DFT results

DFT-HSE06 predicts that BiHf₂NaO₆ (R3) has a computed least direct gap of 4.72 eV, a density of 8.22 g/cm³ and an energy above competing phases of 39 meV/atom.